formula; space group; system; theory; result
Na2AgI3; #164; -; DFT-PBEsol; "lowest zone-center optical phonon frequency (negative if imaginary) 40.23 cm^-1; ⟨ε_∞⟩ 4.461; static refractive index n(0) averaged over directions 2.112; extraordinary minus ordinary refractive index -0.098"
VSi; #65; -; DFT (LDA); lowest zone-center optical phonon frequency (negative if imaginary) -60.02 cm^-1
Sn4SSe3; #123; on the lattice of Pb4SSe3; DFT-PBEsol; lowest zone-center optical phonon frequency (negative if imaginary) -88.29 cm^-1
Sr2H2ClBr; #99; +6.75% shear strain between [110] and [001]; DFT-PBEsol; lowest zone-center optical phonon frequency (negative if imaginary) 88.28 cm^-1